Computed values

According to r2SCAN+rVV10, CsK2Cu3As2 [R-3m] has a convex hull distance ΔE_hull of 0.0 meV atom⁻¹, an E_coh per atom of 3.04 eV atom⁻¹ and a density of 4.53 g cm⁻³.